First-principles data

MgAg2GeS4 in No. 82
functional: r2SCAN
formation enthalpy: -0.65 eV/atom

Ta2Nb3 in I4/mmm, (105) surface
functional: r2SCAN
surface energy per unit area: 2.35 J/m^2

Sr4SnO6 in Cmce
functional: r2SCAN
mean atomic volume: 15.9 Å3/atom

CaTe2O5(0 0 1) in No. 14
functional: r2SCAN
remark: perhaps lowered by a distortion
surface energy per unit area: 0.44 J/m^2

Nb8Ti3HfZn4Pb16O48 in No. 8
functional: G0W0 with spin-orbit coupling
calculated energy band gap: 3.13 eV

Al9NiCoRb in No. 187
functional: r2SCAN, from the Fermi surface
average Drude plasma frequency: 3.32 eV

BiLa3O2 in No. 12
functional: r2SCAN+rVV10
maximum local magnetic moment: 0.15 μB
volume magnetization μ_0M: 0.06 T
magnitude of the spin polarization at the Fermi level: 7 %

Ga2Ni3Nb3(0 0 1) in No. 63
functional: r2SCAN
remark: on (001), next to Nb and Ni
r²SCAN barrier height ΔE‡ for dissociating adsorbed H2O: 0.59 eV
E_TS for H2O dissociation in r2SCAN: -0.134 eV
final-state energy for H2O dissociation onto adjacent sites (r2SCAN): -1.68 eV

Al3CuAs2Se2 in No. 115
functional: HSE06
calculated energy band gap: 2.02 eV

VSiO3 in No. 15, face: (1 0 1)
functional: r2SCAN+U, with faces that a learned potential relaxed and DFT didn't
energy of formation of a 5 nm nanocrystal based on surface slabs optimised with an ML potential instead of DFT: -2.611 eV/atom

Ga2CdSiN4 in No. 121
functional: r2SCAN
electronic contribution to the dielectric constant from r2SCAN: 5.46

LiHgAsO4 in Pnma
functional: r2SCAN
DOS effective mass of electrons m_de: 0.33 m0
hole DOS mass: 3.34 m0
smallest splitting between the lowest and next conduction bands near the conduction band minimum: 1.45 eV
smallest principal value of the conduction-band effective mass tensor: 0.31 m0
heaviest principal electron mass: 0.41 m0
energy separation between the CBM and the opposite-spin conduction band edge: 0.00 eV